| Formula | Symmetry | Method | Remark | Energy of mixing from WMoO6 and TeMoO6 in the Cmm2 structure [meV/atom] |
|---|---|---|---|---|
| WTeMo2O12 | Cm | HSE06 | doubtful: it includes the strain energy of another functional's geometry | 0.908 |